DFT results

Task: estimate the scalar-relativistic r2SCAN result for a pair of neutral He and Hf atoms in vacuum (energetically most favorable electronic state identified).
Answer: E(HOMO) at a distance of 1.4 Å -4.05 eV, E(HOMO) at a distance of 1.5 Å -4.00 eV, E(HOMO) at a distance of 1.6 Å -3.96 eV, E(HOMO) at a distance of 1.8 Å -3.88 eV, E(HOMO) at a distance of 2 Å -3.81 eV and E(HOMO) at a distance of 2.2 Å -3.75 eV

Task: estimate the scalar-relativistic r2SCAN result for a pair of neutral Cr and Cu atoms in vacuum (energetically most favorable electronic state identified).
Answer: E(HOMO) at a distance of 1.2 Å -3.98 eV, E(HOMO) at a distance of 1.3 Å -3.91 eV, E(HOMO) at a distance of 1.4 Å -3.84 eV, E(HOMO) at a distance of 1.5 Å -3.78 eV, E(HOMO) at a distance of 1.6 Å -3.78 eV and E(HOMO) at a distance of 1.8 Å -3.88 eV

Task: estimate the scalar-relativistic r2SCAN result for an isolated pair of neutral Ga and Ag atoms (lowest electronic state found).
Answer: E(HOMO) at a distance of 0.7 Å -5.04 eV, E(HOMO) at a distance of 0.8 Å -5.60 eV, E(HOMO) at a distance of 0.9 Å -5.57 eV, E(HOMO) at a distance of 1 Å -5.16 eV, E(HOMO) at a distance of 1.1 Å -4.48 eV and E(HOMO) at a distance of 1.2 Å -4.23 eV

Q: What does scalar-relativistic r2SCAN give for a pair of neutral Ar and Lu atoms in vacuum (energetically most favorable electronic state identified)?
A: The E(HOMO) at a distance of 3.5 Å is -2.56 eV.

Task: estimate the scalar-relativistic r2SCAN result for a pair of neutral Ga and Ir atoms in vacuum (energetically most favorable electronic state identified).
Answer: E(HOMO) at a distance of 1.4 Å -4.56 eV, E(HOMO) at a distance of 1.5 Å -4.33 eV, E(HOMO) at a distance of 1.6 Å -4.98 eV, E(HOMO) at a distance of 1.8 Å -5.19 eV, E(HOMO) at a distance of 2 Å -4.96 eV and E(HOMO) at a distance of 2.2 Å -4.94 eV

Task: estimate the scalar-relativistic r2SCAN result for a pair of neutral Sr and Ir atoms in vacuum (energetically most favorable electronic state identified).
Answer: E(HOMO) at a distance of 0.8 Å -2.37 eV, E(HOMO) at a distance of 0.9 Å -2.65 eV, E(HOMO) at a distance of 1 Å -2.81 eV, E(HOMO) at a distance of 1.1 Å -2.91 eV, E(HOMO) at a distance of 1.2 Å -2.97 eV and E(HOMO) at a distance of 1.3 Å -3.02 eV

Task: estimate the scalar-relativistic r2SCAN result for a pair of neutral H and Cr atoms in vacuum (energetically most favorable electronic state identified).
Answer: E(HOMO) at a distance of 1.2 Å -4.22 eV and E(HOMO) at a distance of 1.3 Å -4.34 eV

Q: What does scalar-relativistic r2SCAN give for an isolated pair of neutral Ge and Kr atoms (lowest electronic state found)?
A: The E(HOMO) at a distance of 0.25 Å is -3.80 eV, the E(HOMO) at a distance of 0.3 Å is -3.27 eV, the E(HOMO) at a distance of 0.35 Å is -4.18 eV, the E(HOMO) at a distance of 0.4 Å is -6.11 eV, the E(HOMO) at a distance of 0.45 Å is -3.73 eV and the E(HOMO) at a distance of 0.5 Å is -2.88 eV.

Q: What does scalar-relativistic r2SCAN give for a pair of neutral N and Cu atoms in vacuum (energetically most favorable electronic state identified)?
A: The E(HOMO) at a distance of 0.4 Å is -6.31 eV, the E(HOMO) at a distance of 0.45 Å is -5.98 eV, the E(HOMO) at a distance of 0.5 Å is -5.74 eV, the E(HOMO) at a distance of 0.6 Å is -5.44 eV, the E(HOMO) at a distance of 0.7 Å is -5.27 eV and the E(HOMO) at a distance of 0.8 Å is -4.92 eV.

Task: estimate the scalar-relativistic r2SCAN result for a pair of neutral Sn and Pt atoms in vacuum (energetically most favorable electronic state identified).
Answer: E(HOMO) at a distance of 0.9 Å -5.74 eV, E(HOMO) at a distance of 1 Å -6.11 eV, E(HOMO) at a distance of 1.1 Å -5.68 eV, E(HOMO) at a distance of 1.2 Å -5.12 eV, E(HOMO) at a distance of 1.3 Å -4.58 eV and E(HOMO) at a distance of 1.4 Å -4.10 eV

Task: estimate the scalar-relativistic r2SCAN result for an isolated pair of neutral Kr and Lu atoms (lowest electronic state found).
Answer: E(HOMO) at a distance of 0.35 Å -2.86 eV, E(HOMO) at a distance of 0.4 Å -2.52 eV, E(HOMO) at a distance of 0.45 Å -2.34 eV, E(HOMO) at a distance of 0.5 Å -2.24 eV, E(HOMO) at a distance of 0.6 Å -3.08 eV and E(HOMO) at a distance of 0.7 Å -3.17 eV

Task: estimate the scalar-relativistic r2SCAN result for a pair of neutral Fe and Ir atoms in vacuum (energetically most favorable electronic state identified).
Answer: E(HOMO) at a distance of 0.3 Å -6.01 eV, E(HOMO) at a distance of 0.35 Å -6.20 eV, E(HOMO) at a distance of 0.4 Å -4.82 eV, E(HOMO) at a distance of 0.45 Å -4.69 eV, E(HOMO) at a distance of 0.5 Å -4.47 eV and E(HOMO) at a distance of 0.6 Å -4.47 eV

Q: What does scalar-relativistic r2SCAN give for a pair of neutral Be and Ge atoms in vacuum (energetically most favorable electronic state identified)?
A: The E(HOMO) at a distance of 0.8 Å is -6.43 eV, the E(HOMO) at a distance of 0.9 Å is -6.20 eV, the E(HOMO) at a distance of 1 Å is -5.94 eV, the E(HOMO) at a distance of 1.1 Å is -5.72 eV, the E(HOMO) at a distance of 1.2 Å is -5.36 eV and the E(HOMO) at a distance of 1.3 Å is -5.03 eV.

Q: What does scalar-relativistic r2SCAN give for a pair of neutral Ti and Sr atoms in vacuum (energetically most favorable electronic state identified)?
A: The E(HOMO) at a distance of 0.6 Å is -4.11 eV, the E(HOMO) at a distance of 0.7 Å is -4.19 eV, the E(HOMO) at a distance of 0.8 Å is -4.40 eV, the E(HOMO) at a distance of 0.9 Å is -4.68 eV, the E(HOMO) at a distance of 1 Å is -4.40 eV and the E(HOMO) at a distance of 1.1 Å is -4.20 eV.

Q: What does scalar-relativistic r2SCAN give for an isolated pair of neutral B and As atoms (lowest electronic state found)?
A: The E(HOMO) at a distance of 0.35 Å is -3.47 eV, the E(HOMO) at a distance of 0.4 Å is -4.70 eV, the E(HOMO) at a distance of 0.45 Å is -6.93 eV, the E(HOMO) at a distance of 0.5 Å is -7.87 eV, the E(HOMO) at a distance of 0.6 Å is -7.99 eV and the E(HOMO) at a distance of 0.7 Å is -7.74 eV.

Q: What does scalar-relativistic r2SCAN give for an isolated pair of neutral Sr and Te atoms (lowest electronic state found)?
A: The E(HOMO) at a distance of 0.7 Å is -4.24 eV, the E(HOMO) at a distance of 0.8 Å is -3.73 eV, the E(HOMO) at a distance of 0.9 Å is -3.51 eV, the E(HOMO) at a distance of 1 Å is -3.21 eV, the E(HOMO) at a distance of 1.1 Å is -2.78 eV and the E(HOMO) at a distance of 1.2 Å is -2.31 eV.

Q: What does scalar-relativistic r2SCAN give for a pair of neutral Xe and Lu atoms in vacuum (energetically most favorable electronic state identified)?
A: The E(HOMO) at a distance of 1.5 Å is -2.87 eV, the E(HOMO) at a distance of 1.6 Å is -2.91 eV, the E(HOMO) at a distance of 1.8 Å is -2.49 eV, the E(HOMO) at a distance of 2 Å is -2.39 eV, the E(HOMO) at a distance of 2.2 Å is -2.38 eV and the E(HOMO) at a distance of 2.4 Å is -2.38 eV.

Q: What does scalar-relativistic r2SCAN give for a pair of neutral Tc and Ta atoms in vacuum (energetically most favorable electronic state identified)?
A: The E(HOMO) at a distance of 0.35 Å is -5.71 eV, the E(HOMO) at a distance of 0.4 Å is -2.34 eV, the E(HOMO) at a distance of 0.45 Å is -3.03 eV, the E(HOMO) at a distance of 0.5 Å is -2.87 eV, the E(HOMO) at a distance of 0.6 Å is -2.69 eV and the E(HOMO) at a distance of 0.7 Å is -2.95 eV.

Task: estimate the scalar-relativistic r2SCAN result for a pair of neutral Ne and Cd atoms in vacuum (energetically most favorable electronic state identified).
Answer: E(HOMO) at a distance of 3 Å -5.74 eV

Q: What does scalar-relativistic r2SCAN give for a pair of neutral Mn and Tc atoms in vacuum (energetically most favorable electronic state identified)?
A: The E(HOMO) at a distance of 0.6 Å is -3.27 eV, the E(HOMO) at a distance of 0.7 Å is -3.97 eV, the E(HOMO) at a distance of 0.8 Å is -4.04 eV, the E(HOMO) at a distance of 0.9 Å is -4.20 eV, the E(HOMO) at a distance of 1 Å is -3.44 eV and the E(HOMO) at a distance of 1.1 Å is -3.42 eV.

Q: What does scalar-relativistic r2SCAN give for the Cr–Cr pair (neutral atoms, isolated) (energetically most favorable electronic state identified)?
A: The E(HOMO) at a distance of 1.8 Å is -4.44 eV.

Task: estimate the scalar-relativistic r2SCAN result for a pair of neutral Ne and Sr atoms in vacuum (energetically most favorable electronic state identified).
Answer: E(HOMO) at a distance of 0.5 Å -4.12 eV, E(HOMO) at a distance of 0.6 Å -2.70 eV, E(HOMO) at a distance of 0.7 Å -2.63 eV, E(HOMO) at a distance of 0.8 Å -2.57 eV, E(HOMO) at a distance of 0.9 Å -3.33 eV and E(HOMO) at a distance of 1 Å -3.35 eV

Q: What does scalar-relativistic r2SCAN give for a pair of neutral Al and Fe atoms in vacuum (energetically most favorable electronic state identified)?
A: The E(HOMO) at a distance of 0.15 Å is -3.26 eV, the E(HOMO) at a distance of 0.2 Å is -3.34 eV, the E(HOMO) at a distance of 0.25 Å is -3.00 eV, the E(HOMO) at a distance of 0.3 Å is -5.97 eV, the E(HOMO) at a distance of 0.35 Å is -5.71 eV and the E(HOMO) at a distance of 0.4 Å is -5.43 eV.

Q: What does scalar-relativistic r2SCAN give for a pair of neutral H and Ge atoms in vacuum (energetically most favorable electronic state identified)?
A: The E(HOMO) at a distance of 0.6 Å is -5.62 eV, the E(HOMO) at a distance of 0.7 Å is -5.08 eV, the E(HOMO) at a distance of 0.8 Å is -4.91 eV, the E(HOMO) at a distance of 0.9 Å is -4.79 eV, the E(HOMO) at a distance of 1 Å is -4.71 eV and the E(HOMO) at a distance of 1.1 Å is -4.66 eV.

Q: What does scalar-relativistic r2SCAN give for a pair of neutral Ge and Sb atoms in vacuum (energetically most favorable electronic state identified)?
A: The E(HOMO) at a distance of 1.3 Å is -4.21 eV, the E(HOMO) at a distance of 1.4 Å is -4.65 eV, the E(HOMO) at a distance of 1.5 Å is -5.06 eV, the E(HOMO) at a distance of 1.6 Å is -5.42 eV, the E(HOMO) at a distance of 1.8 Å is -6.01 eV and the E(HOMO) at a distance of 2 Å is -6.13 eV.

Q: What does scalar-relativistic r2SCAN give for an isolated pair of neutral Ge and Ag atoms (lowest electronic state found)?
A: The E(HOMO) at a distance of 0.3 Å is -4.65 eV, the E(HOMO) at a distance of 0.35 Å is -1.70 eV, the E(HOMO) at a distance of 0.4 Å is -2.99 eV, the E(HOMO) at a distance of 0.45 Å is -6.23 eV, the E(HOMO) at a distance of 0.5 Å is -5.63 eV and the E(HOMO) at a distance of 0.6 Å is -4.87 eV.

Task: estimate the scalar-relativistic r2SCAN result for an isolated pair of neutral Ti atoms (lowest electronic state found).
Answer: E(HOMO) at a distance of 0.2 Å -8.15 eV, E(HOMO) at a distance of 0.25 Å -7.13 eV, E(HOMO) at a distance of 0.3 Å -5.73 eV, E(HOMO) at a distance of 0.35 Å -4.18 eV, E(HOMO) at a distance of 0.4 Å -3.96 eV and E(HOMO) at a distance of 0.45 Å -3.92 eV

Task: estimate the scalar-relativistic r2SCAN result for a pair of neutral Y and Tc atoms in vacuum (energetically most favorable electronic state identified).
Answer: E(HOMO) at a distance of 0.3 Å -1.28 eV, E(HOMO) at a distance of 0.35 Å -2.73 eV, E(HOMO) at a distance of 0.4 Å -1.18 eV, E(HOMO) at a distance of 0.45 Å -3.09 eV, E(HOMO) at a distance of 0.5 Å -3.26 eV and E(HOMO) at a distance of 0.6 Å -3.31 eV

Task: estimate the scalar-relativistic r2SCAN result for a pair of neutral Cd and Sn atoms in vacuum (energetically most favorable electronic state identified).
Answer: E(HOMO) at a distance of 0.8 Å -6.60 eV, E(HOMO) at a distance of 0.9 Å -6.78 eV, E(HOMO) at a distance of 1 Å -7.06 eV, E(HOMO) at a distance of 1.1 Å -5.65 eV, E(HOMO) at a distance of 1.2 Å -5.12 eV and E(HOMO) at a distance of 1.3 Å -5.20 eV

Task: estimate the scalar-relativistic r2SCAN result for a pair of neutral Pd and In atoms in vacuum (energetically most favorable electronic state identified).
Answer: E(HOMO) at a distance of 0.35 Å -4.66 eV, E(HOMO) at a distance of 0.4 Å -4.10 eV, E(HOMO) at a distance of 0.45 Å -4.45 eV, E(HOMO) at a distance of 0.5 Å -5.01 eV, E(HOMO) at a distance of 0.6 Å -4.54 eV and E(HOMO) at a distance of 0.7 Å -2.44 eV

Task: estimate the scalar-relativistic r2SCAN result for a pair of neutral Ti and Y atoms in vacuum (energetically most favorable electronic state identified).
Answer: E(HOMO) at a distance of 0.6 Å -4.70 eV, E(HOMO) at a distance of 0.7 Å -4.28 eV, E(HOMO) at a distance of 0.8 Å -5.21 eV, E(HOMO) at a distance of 0.9 Å -4.58 eV, E(HOMO) at a distance of 1 Å -3.79 eV and E(HOMO) at a distance of 1.1 Å -3.46 eV

Task: estimate the scalar-relativistic r2SCAN result for a pair of neutral S and Tl atoms in vacuum (energetically most favorable electronic state identified).
Answer: E(HOMO) at a distance of 0.7 Å -3.57 eV, E(HOMO) at a distance of 0.8 Å -3.36 eV, E(HOMO) at a distance of 0.9 Å -3.48 eV, E(HOMO) at a distance of 1 Å -3.68 eV, E(HOMO) at a distance of 1.1 Å -3.87 eV and E(HOMO) at a distance of 1.2 Å -4.06 eV